DFT results

With r2SCAN+rVV10 shifted to the HSE06 gap, we obtain for C6H8AuN3 [C2/m] a theoretical excess of the optical onset over the energy gap of 0.00 eV, a direct absorption onset at α = 10 μm⁻¹ of 2.51 eV, a direct-transition absorption coefficient α(589 nm) of 0.00 per μm and a limiting efficiency of a 0.5-micrometre-thick solar cell based on the direct absorption spectrum of 14.1 %. Calculations on CuCr3O8 [C2/m] with r2SCAN+U yield a pressure coefficient of the band gap dE_g/dP of -9.2 meV/GPa, a theoretical ∂Eg/∂(ln V) of 0.51 eV, a theoretical derivative of the smallest direct gap with respect to ln V of 0.55 eV, a slope of ln(magnetic moment) vs. ln(volume) of -0.64 and a bulk modulus −V(∂P/∂V) of 55.3 GPa.